First-principles data

## AlCl2I on η2-CuAl(001) with mixed Al/Cu termination (cell axes ordered b < c < a)
detailed balance with unit sticking on rev-vdW-DF2 results
remark: this method missed its lab check on binding energies
log10 k_des (s⁻¹) at 200 °C: -6.2
log10 k_des (s⁻¹) at 300 °C: -2.2
log10 k_des (s⁻¹) at 400 °C: 0.7